Formula; Functional; Segregation energy normalized by the number of defects [eV]; Excess volume per unit area [Å]
Cu Σ19(116) GB (2× supercell) with C segregated interstitially to sites 1 and 3 and substitutionally to the large-volume site; PET-MAD (a learned potential, grain ang: 15, relaxed ang: 11); -0.575; 0.492